1. Ge(111) terminated by one H atom per outermost Ge atom, reaction Ge-H* + Si2Cl6 → Ge-Si(SiCl3)Cl2* + HCl (ligand exchange on a hydrogen-ended surface; SiCl3 = trichlorosilyl), slab model with a 1.25 nm² lateral cell: HSE06-D3(BJ)//r2SCAN+rVV10 (remark: not checked against measurements) activation energy with respect to the adsorbed reactant 2.08 eV, saddle-point energy relative to the separated reactants 1.51 eV, energy barrier of the reverse surface reaction, from adsorbed products 1.75 eV, overall reaction barrier, maximum energy rise from any state to a subsequent state, including product desorption 2.08 eV
2. NH2/H-terminated GaN(10-10) (one NH2 per surface Ga, one H per surface N), reaction N-GaCl2* + NH3 → N-GaCl(NH2)* + HCl (co-reactant's ligand exchange; following N-H* + GaCl3 → N-GaCl2* + HCl; the grafted Ga is bonded to one N and one NH2 of the surface), simulation box cross-sectional area: 0.99 nm2: HSE06-D3(BJ)//r2SCAN+rVV10 (remark: r2SCAN+rVV10 missed its lab check on barriers; a higher saddle may lie on the way) ΔE‡ relative to the adsorbed reactants 0.81 eV, relative energy of the TS (separated reactants = 0) 0.34 eV, reverse energy barrier from the product state before desorption 0.85 eV, effective barrier with desorption included (largest climb from any state to a later one along the reaction path) 1.62 eV
3. β-Si3N4(0001) at a coverage of 6.0 F nm⁻² plus 6.0 NH nm⁻², ligand transfer F* + SiHCl(CH3)2 → Cl* + SiHF(CH3)2, which hands Cl to a top Si atom (originally bonded to 3 N and 1 F), periodic surface cell, 1.50 nm² in area: ωB97M-V//r2SCAN+rVV10 with a CCSD(T) cluster correction (remark: r2SCAN+rVV10 missed its lab check on barriers) reaction barrier with respect to the adsorbed reactant 2.39 eV, transition-state energy vs. reactants at infinite separation 1.82 eV, transition-state energy relative to the adsorbed products 2.08 eV, overall activation energy with desorption included, taken as the largest climb from any state to a later one 2.39 eV
4. amorphous SiO2 with a surface OH concentration of 4.1 per nm², reaction O-H* + O-VCl3* → (O)2VCl2* + HCl (later ligand exchange; following O-H* + VCl4 → O-VCl3* + HCl; the grafted V is bonded to one O and one OH of the surface), slab model with a 1.45 nm² lateral cell: HSE06-D3(BJ)//r2SCAN+rVV10 with a ωB97M-V cluster correction (remark: r2SCAN+rVV10 missed its lab check on barriers; one patch of a glass that a learned potential made) activation barrier 0.97 eV, energy barrier of the reverse surface reaction, from adsorbed products 0.65 eV
5. hydroxylated monoclinic HfO2(-111), with 2.3 terminal OH and 2.3 bridging OH per nm², reaction Fe(CO)5 → Fe(CO)4* + CO (neutral ligand's displacement), 1.31 nm² cell: ωB97M-V//r2SCAN+rVV10 (remark: not checked against measurements; its electronic state is in doubt) activation energy with respect to the adsorbed reactant 1.53 eV, saddle-point energy relative to the separated reactants 0.59 eV, energy barrier of the reverse surface reaction, from adsorbed products 0.85 eV
6. α-AlF3(01-12) at its fivefold site, ligand transfer F* + AlCl(CH3)2 → Cl* + AlF(CH3)2, which hands Cl to a top Al atom (originally bonded to 5 F), 1.92 nm² cell: r2SCAN+rVV10 (remark: this method missed its lab check on barriers; a lower path may exist; no saddle was found; the ligand ends on another atom) reaction barrier with respect to the adsorbed reactant 2.36 eV
7. hydroxylated α-Al2O3(0001), with 15.3 bridging OH per nm², reaction O-H* + Fe(iPr-amd)2 → O-Fe(iPr-amd)* + HiPr-amd (first ligand exchange; iPr-amd = N,N'-diisopropylacetamidinato), 1.37 nm² cell: r2SCAN+rVV10 (remark: this method missed its lab check on barriers; crowded by its periodic images) activation energy with respect to the adsorbed reactant 0.31 eV, saddle-point energy relative to the separated reactants -0.98 eV, energy barrier of the reverse surface reaction, from adsorbed products 0.39 eV
8. fluorinated (-111) facet of m-ZrO2 carrying 18.0 F per square nanometre, ligand transfer F* + AlH(CH3)2 → H* + AlF(CH3)2, which hands H to a top Zr atom (originally bonded to 5 F and 3 O), periodic surface cell, 1.33 nm² in area: ωB97M-V//r2SCAN+rVV10 (remark: r2SCAN+rVV10 missed its lab check on barriers; a higher saddle may lie on the way; a lower path may exist; the saddle may be that of another motion; the starting site has a lower form; the surface is metastable, as it has a lower form) reaction barrier with respect to the adsorbed reactant 0.81 eV, transition-state energy vs. reactants at infinite separation -0.89 eV, transition-state energy relative to the adsorbed products 0.23 eV